First-principles data

With r²SCAN+SOC, we obtain for W_Mo^{0} (site 4 of 4) in W5Mo7 (P2/m) (24-atom cell, Mo-rich) (remark: doubtful: it includes the strain energy of another functional's geometry) a defect formation energy of 0.0 eV.

Calculations on vanadium substituting for Nb in Nb4O5 (P42/nmc) (1 in 16) with GGA-PBEsol yield a density of states within about 0.4 eV of the Fermi energy of 0.329 states/eV per atom.

With r²SCAN, we obtain for the (001) surface of Y2ZrAs3 (I4/mmm) (16.8 Å film) a specific surface energy of 0.7 J/m^2.

Calculations on a (11-20)-oriented surface of B4P3As (P3m1) (6.5 Å film) with HSE yield a calculated bandgap of 2.0 eV.

Calculations on a (001)-oriented surface of GeSi2 (I41/amd) (12.4 Å film, hydrogen-capped) with LDA yield an ionization potential of 4.9 eV.

Calculations on a (010)-oriented surface of SbAlTe3 (P21/m) (8.1 Å film) with r²SCAN yield an ionization potential of 5.5 eV.

With GGA-PBEsol, we obtain for Bi substituting for Cd in Mg2CdZnS4 (I-42m) (1 in 4) (remark: doubtful) a total spin magnetic moment of the cell of 0.185 μB and a largest local magnetic moment (spin contribution) of 0.048 μB.

Calculations on V_Ir^{0} (site 2 of 3) in Ca2Ir4ZnP3 (P-4m2) (30-atom cell) with HISS yield a density of states within about 0.4 eV of the Fermi energy of 0.317 states/eV per atom.

With GGA-PBEsol, we obtain for C_B in Pd7B3 (P63mc) (1 in 12) a density of states within about 0.4 eV of the Fermi energy of 0.350 states/eV per atom.

Calculations on Ti4RuAlN2 (P-6m2) with PBEsol+DMFT yield a largest paramagnetic-state d-shell local moment at long times of 0.099 μB and a largest instantaneous d-shell magnetic moment of 1.555 μB.

Calculations on S substituting for O (site 2 of 4) in Na4GeO4 (P-1) (1 in 16) with r²SCAN+rVV10 yield a substitutional energy of 2.2 eV.

With SOGGA, we obtain for a (010)-oriented surface of MnPt2Zn8 (Immm) (10.5 Å film) (remark: not the ground state) a magnetization M of 0.3 μB per atom.